First-principles data

Within DFT (PBEsol), In4Ge2TeS [I-4] is found to have a bulk modulus B_0 of 45 GPa.
Within PBEsol+DMFT, Ti3Mo3Ge2Si [P-62m] (-1% uniaxial strain along [0001]) is found to have a largest long-lived d-shell local moment in the paramagnetic state of 0.151 μ_B, a largest equal-time local magnetic moment of any d shell of 1.752 μ_B and a quasi-particle mass in units of the bare band mass of 1.141.